DFT results

r2SCAN run on F1 Li1 (space group No. 225), stretched along [110], otherwise unconstrained (remark: past the first instability in r2SCAN) finished: lateral strain normal to both the tensile axis and [001] at 30% elongation = 2.5 %, lateral strain normal to both the tensile axis and [001] at 32.5% elongation = 2.9 %, lateral strain normal to both the tensile axis and [001] at 35% elongation = 3.4 %
r2SCAN run on AlN (space group P63mc), ordered alloy with C on 1 of 8 N sites, wurtzite structure, neutral Al8N7C cell of symmetry Cm, in tension along [0001], other stresses relaxed (remark: the structure may change to another form before the highest stress; the cell distorts with no load, and only one orientation of that was followed) finished: [11-20] lateral strain at a longitudinal tensile strain of 18.4% = -2.4 %
r2SCAN run on Al1 Co1 (space group No. 221), constant hydrostatic P = 4 GPa, tension ∥ [111], other σ_ij relaxed, σ and ε referenced to the state under P alone (remark: run without spin, though a magnetic state lies lower at the highest stress) finished: [1-10] lateral strain at a longitudinal tensile strain of 15% = -2.7 %, [1-10] lateral strain at a longitudinal tensile strain of 17.5% = -3.2 %, [1-10] lateral strain at a longitudinal tensile strain of 20% = -3.7 %, [1-10] lateral strain at a longitudinal tensile strain of 22.5% = -4.1 %, [1-10] lateral strain at a longitudinal tensile strain of 25% = -4.6 %, [1-10] lateral strain at a longitudinal tensile strain of 27.5% = -5.0 %
PBEsol run on Co1 Fe1 (space group No. 221), stretched along [110], otherwise unconstrained (remark: past the first instability in PBEsol) finished: [001] lateral strain at a longitudinal tensile strain of 15% = -6.2 %, [001] lateral strain at a longitudinal tensile strain of 17.5% = -7.1 %, [001] lateral strain at a longitudinal tensile strain of 20% = -8.2 %, [001] lateral strain at a longitudinal tensile strain of 22.5% = -8.8 %, [001] lateral strain at a longitudinal tensile strain of 25% = -9.5 %, [001] lateral strain at a longitudinal tensile strain of 27.5% = -11.2 %
r2SCAN run on N1 V1 (space group No. 225), stretched along [110], otherwise unconstrained (remark: in r2SCAN the structure is unstable, or nearly so, even before it's strained) finished: [001] lateral strain at a longitudinal tensile strain of 45% = -8.0 %, [001] lateral strain at a longitudinal tensile strain of 47.5% = -8.3 %
r²SCAN+rVV10 run on P (space group No. 64), orthorhombic black phosphorus, a < c < b setting, relaxed uniaxial [001] tension finished: lateral strain normal to both the tensile axis and [100] at 30% elongation = -7.4 %, lateral strain normal to both the tensile axis and [100] at 32.5% elongation = -10.3 %
r2SCAN run on C1 Si1 (space group No. 186), hexagonal wurtzite, tensile loading parallel to [10-10], cell otherwise free to deform finished: [-12-10] lateral strain at a longitudinal tensile strain of 1% = -0.2 %, [-12-10] lateral strain at a longitudinal tensile strain of 2.5% = -0.4 %, [-12-10] lateral strain at a longitudinal tensile strain of 5% = -0.7 %, [-12-10] lateral strain at a longitudinal tensile strain of 7.5% = -1.0 %, [-12-10] lateral strain at a longitudinal tensile strain of 10% = -1.1 %, [-12-10] lateral strain at a longitudinal tensile strain of 12.5% = -1.2 %
r2SCAN run on As1 In1 (space group No. 216), compressed along the [111] axis, cell otherwise free to relax finished: [1-10] lateral strain at a longitudinal compressive strain of 12% = 3.3 %, [1-10] lateral strain at a longitudinal compressive strain of 14% = 4.0 %, [1-10] lateral strain at a longitudinal compressive strain of 16% = 4.7 %, [1-10] lateral strain at a longitudinal compressive strain of 18% = 5.4 %
r2SCAN run on Al1 Ru1 (space group No. 221), stretched along [210], otherwise unconstrained finished: lateral strain normal to both the tensile axis and [001] at 15% elongation = -3.1 %
r2SCAN run on Al3 Ta1 (space group No. 139), D022 structure, uniaxial tension along [001] at a constant hydrostatic tension of 2 GPa, all other stress components relaxed, stress and strain measured from the hydrostatic state finished: [100] lateral strain at a longitudinal tensile strain of 1% = -0.1 %, [100] lateral strain at a longitudinal tensile strain of 2.5% = -0.3 %, [100] lateral strain at a longitudinal tensile strain of 5% = -0.6 %, [100] lateral strain at a longitudinal tensile strain of 7.5% = -0.8 %, [100] lateral strain at a longitudinal tensile strain of 10% = -1.0 %, [100] lateral strain at a longitudinal tensile strain of 12.5% = -1.1 %
r2SCAN run on AlSb (space group F-43m), in tension along [111], other stresses relaxed finished: [1-10] lateral strain at a longitudinal tensile strain of 1% = -0.2 %, [1-10] lateral strain at a longitudinal tensile strain of 2.5% = -0.5 %, [1-10] lateral strain at a longitudinal tensile strain of 5% = -0.9 %, [1-10] lateral strain at a longitudinal tensile strain of 7.5% = -1.2 %, [1-10] lateral strain at a longitudinal tensile strain of 10% = -1.5 %, [1-10] lateral strain at a longitudinal tensile strain of 12.5% = -1.7 %
r2SCAN run on Co1 Si1 (space group No. 198), B20 structure, [100] uniaxial tensile loading, lateral stresses relaxed to zero finished: lateral strain normal to both the tensile axis and [010] at 1% elongation = -0.3 %, lateral strain normal to both the tensile axis and [010] at 2.5% elongation = -0.7 %, lateral strain normal to both the tensile axis and [010] at 5% elongation = -1.2 %, lateral strain normal to both the tensile axis and [010] at 7.5% elongation = -1.7 %, lateral strain normal to both the tensile axis and [010] at 10% elongation = -2.2 %, lateral strain normal to both the tensile axis and [010] at 12.5% elongation = -2.6 %